According to PBE+D3, a C dopant on a N site (site 1 of 8) in Ge1 N8 Si5 in Pm (1 in 16) has a net spin moment of the cell of 1 μB and a largest spin moment on one atom of 0.552 μB.

According to DFT-PBEsol, a Bi dopant on a Mg site in Cd1 Mg1 Te2 in P-4m2 (1 in 8) has a substitution energy of 3.11 eV.

According to DFT-PBE, H4 Li2 Pd1 in I4/mmm has a mean electron mass of 0.35 m_e.

According to HSE06@PBE, the (001) facet of open-framework Si (Si24) (6.4 Å film, hydrogen-capped) has an ionization energy of 4.89 eV.

At the PET-OMat-S+D3(BJ) (machine-learned potential) level, willemite-II Si3N4 shows a shear modulus (Hill average) of 162.5 GPa, a Young's modulus (Hill average) of 403.5 GPa, an elastic constant C11 of 398.8 GPa, an elastic constant C12 of 190.7 GPa, an elastic constant C44 of 219.1 GPa and a Poisson's ratio (Hill average) of 0.241. Experiment gives Si3N4 (P63/m) a Young's modulus of 300 GPa (ceramic, hot-pressed tool material). Experiment gives Si3N4 (phase not stated) a Poisson's ratio of 0.24 (ceramic, sintered). Experiment gives Si3N4 (β, P63/m) a shear modulus of 120 GPa (ceramic, sintered with 2 wt% Al2O3 and 6 wt% Y2O3, over 99.5% dense).

According to PET-OMAD-S+D3(BJ) (machine-learned potential), In2 Se1 Te1 in R3m has a bulk modulus of 30 GPa.

At the DFT-PBEsol level, a neutral Cs monovacancy in Cs1 Mn2 P2 in I4/mmm (25-atom cell, from the pure elements) (remark: doubtful: the run may have ended in a false, metastable or unconverged electronic or spin state) shows a defect formation energy of 1.56 eV.

According to r2SCANh, a neutral Sn antisite on the Ge site (site 3 of 3) in Ge3 N8 Si2 Sn1 in Pm (28-atom cell) has a calculated widest gap near the Fermi level of 3.283 eV and a calculated gap between filled and empty levels of 3.283 eV.

At the DFT-PBEsol level, Li1 Pd3 Pt6 in Pm shows a density of states within about 0.4 eV of the Fermi level of 1.172 states/eV per atom and an energy of mixing from Pt3Pd2 and Pt3Li2 in the R-3m structure of -23.52 meV/atom.

At the DFT (r2SCAN) level, Mg in Fm-3m shows a lattice constant a of 4.483 Å.

At the AM05 level, the (100) facet of Al1 Na1 Si1 in P4/nmm (10.2 Å film) (remark: doubtful: it includes the strain energy of another functional's geometry) shows a surface energy of 0.72 J/m2.

At the DFT-PBEsol level, the (100) facet of Ni1 Pt1 Si2 in Pmn21 (3.5 Å film) shows a work function of 4.68 eV.